DFT results

[RPBE//r²SCAN+rVV10] α-cristobalite SiO2(101) surface with 4.9 single silanol groups/nm², reaction O-H* + ZrCp(NMe2)3 → O-Zr(NMe2)3* + CpH (first ligand exchange), 1.63 nm² cell (remark: not checked against measurements): adsorption energy before reaction (negative if bound) = 0.34 eV, reaction energy (from the separated reactants to the separated products, at the best site found) = -0.28 eV